Calculated properties

Compound & Space group & System & Theory & Remark & Result \\
\hline
AgInBi intermetallic & Immm & (001) surface, 11.7 Å thick & r²SCAN+SOC & - & theoretical energy band gap 0.00 eV \\
ScHf2Al9 & P4/mmm & neutral Hf-on-Al antisite (site 3 of 4), 24-atom cell & HSE & - & mean density of states in a window of roughly ±0.4 eV centred on E$_F$ 0.304 states/eV per atom \\
Si$_3$C$_2$Ge(100) surface & Pmn2$_1$ & 6.2 Å thick & LDA & doubtful: it includes the strain energy of another functional's geometry & surface energy γ 1.94 J m⁻² \\
KNaGdTaO$_5$(100) surface & P4/nmm & 8.5 Å thick & HISS & - & EA 0.87 eV \\